Q: What does PBEsol ΔSCF on r2SCAN+rVV10 geometries give for a surface Ga atom (bonded to 3 O, and to O of the adsorbate; 2.0 Å below the adsorbate-free surface's top heavy atom) beside intact adsorbed CO2 on bare amorphous InGaZnO₄ substrate (areal coverage of 0.86 per square nanometer) (remark: its lab check passed, but had no case like this; one small patch, and a learned potential made the glass; its calibration, in a metal, may not carry over; a bond of the surface opens)?
A: The Ga 2p3/2 XPS binding energy referred to the vacuum level of the surface before adsorption and calibrated to a single measured peak is 1123.28 eV.